Computed values

compound & space group & theory & result \\
\hline
Ti$_{2}$YScO$_{6}$ & P3m1, No. 156 & PBEsol & density of states within about 0.2 eV of the Fermi energy 0.448 states/eV per atom; near-E$_{F}$ spin polarization 84.52 %; largest on-site spin moment 0.770 Bohr magnetons \\
Cd$_{7}$Sn & P4/mmm, No. 123 & MS2 & density of states within about 0.2 eV of the Fermi energy 0.368 states/eV per atom \\